[PET-OMat-S (machine-learned potential)] HfTa2Se4 (C2/m): compression modulus = 95 GPa
[PET-OMat-S (machine-learned potential)] tetragonal Co₂Hf₂InIr₂Zn (P4̄m2): compression modulus = 163 GPa